First-principles data

fluorine-terminated germanium (110) with one Ge-F bond per top-layer atom, etch step (*Ge)(*GeF)GeF2 + H2O(g) → (*Ge)GeF2(OH) + *GeHF (H2O breaking the Ge-Ge chain bond; once the site has reacted with 1 F2), A_cell = 1.36 nm² | r2SCAN+rVV10 | length of the newly formed Ge–O bond in the product: 1.75 Å | length of the newly formed Ge–H bond in the product: 1.51 Å